First-principles data

Formula, Case, Theory, Remark, Result
forward step from cyclo[CH2CH2CH2CH2CH2CH2CH2CH2]* to cyclo[CH2CH2CH2CH2CH2CH2CH2CH]* + H* on the Al/Cu-terminated (101) surface of θ-CuAl2, -, harmonic transition-state theory on RPBE//rev-vdW-DF2, -, "log10 of the site-normalized backward rate constant in s⁻¹ at unit coverages, 300 °C 0.8; log10 of the reactive sticking probability at 300 °C -21.9"
BH2OC(CF3)(CHC(CF3)(O))(ads) → BHOC(CF3)(CHC(CF3)(O))(ads) + H(ads) on Ir(211), -, harmonic transition-state theory on optB88-vdW//rev-vdW-DF2, "the same calculation in rev-vdW-DF2 missed its lab check on barriers; the barrier may be far too high, as the path may not begin at the reactant's lowest pose", "log10 of the site-normalized backward rate constant in s⁻¹ at unit coverages, 300 °C 4.1"
surface reaction SiH2I2_ad → SiH2I_ad + I_ad on Si-terminated WSi2(112) (tetragonal phase) in the presence of 6.4 coadsorbed Br per nm², 1.24 nm² cell, harmonic transition-state theory on RPBE//rev-vdW-DF2, "the surface itself rearranges; the layer rearranges into a higher form than its reference, and a lower one may exist; the layer has a lower arrangement that the search missed", "log10 of the site-normalized backward rate constant in s⁻¹ at unit coverages, 300 °C 1.8"
the reaction SiHCl3* → SiHCl2* + Cl* on Ru/Si-terminated CsCl-type RuSi(110) precovered with 6.2 CO per nm², 0.97 nm² cell, harmonic transition-state theory on rev-vdW-DF2, this method missed its lab check on clean surfaces' barriers; the surface itself rearranges; DFT didn't follow the whole path, "log10 of the site-normalized backward rate constant in s⁻¹ at unit coverages, 300 °C -4.5"
SiI3N(CH3)2* dissociation to N(CH3)2* + SiI3* on Mo5Si3(110)-Si, -, harmonic transition-state theory on RPBE//rev-vdW-DF2, "the path may rise further; only an estimate, as no saddle converged", "log10 of the site-normalized backward rate constant in s⁻¹ at unit coverages, 300 °C 5.7; log10 of the reactive sticking probability at 300 °C -10.2"
the reaction AlI3* + NiCl2* → AlClI3* + NiCl* on Al-terminated Ni2Al3(10-11), -, harmonic transition-state theory on r2SCAN+rVV10//rev-vdW-DF2, the same calculation in rev-vdW-DF2 missed its lab check on barriers; an adsorbate has partly split; further bonds break past the saddle, "log10 of the site-normalized backward rate constant in s⁻¹ at unit coverages, 300 °C 5.2"
the reaction Al(CH3)3* → Al(CH3)2* + CH3* on Al/Co-terminated CoAl(110) precovered with 6.6 CH3 per nm², 0.91 nm² cell, harmonic transition-state theory on optB88-vdW//rev-vdW-DF2, "the same calculation in rev-vdW-DF2 missed its lab check on clean surfaces' barriers; the layer rearranges into a higher form than its reference, and a lower one may exist; an adsorbed state may be short-lived; only an estimate, as no saddle converged; DFT didn't follow the whole path", "log10 of the site-normalized backward rate constant in s⁻¹ at unit coverages, 300 °C -3.2"
reaction Ru(PhEt)(chd)* + O* → Ru(cyclo[C(CHCH3)CHCHCHCHCH])(chd)* + OH* on Ru(0001), "PhEt: ethylbenzene, chd: 1,3-cyclohexadiene", harmonic transition-state theory on optB88-vdW//rev-vdW-DF2, "the same calculation in rev-vdW-DF2 missed its lab check on barriers; an adsorbate's ring lies on the surface, and has nearly left its metal", "log10 of the site-normalized backward rate constant in s⁻¹ at unit coverages, 300 °C -14.6"